First-principles data

When Ta at the fcc Rh Σ5 (310)[001] symmetric tilt GB (solute on the Rh site 2.3 Å away from the interface plane, boundary area of 0.91 nm² per solute atom) is calculated with r²SCAN (remark: this method missed its lab check), the segregation energy relative to a substitutional site in bulk Rh (negative = favorable segregation) is -0.10 eV.